With HSE06-D3(BJ)//r2SCAN+rVV10 with a CCSD(T) cluster correction, we obtain for the reaction SiH3(g) + H* → SiH4(g) (abstraction by a radical) at a surface Si atom at a step's edge on Si(001)-(2×1):H with non-rebonded SB steps (in-plane supercell area 4.73 nm²) (remark: not checked against measurements; the surface has already gained unpaired spins) an E_ads before reaction (negative = bound) of -0.29 eV.
With ωB97M-V//r2SCAN+rVV10 with a CCSD(T) cluster correction, we obtain for the reaction O-H* + SiH4 → O-SiH3* + H2 (first ligand exchange) on amorphous SiO2 surface bearing 4.1 OH groups per nm² (in-plane supercell area 1.45 nm²) (remark: not checked against measurements; one patch of a glass that a learned potential made) an E_ads before reaction (negative = bound) of -0.36 eV, an energy change on going from the separated reactants to the separated products of -0.88 eV, a reaction energy ΔE, separated reactants → adsorbed products (before desorption) of -0.91 eV and a desorption energy of the volatile product of 0.04 eV.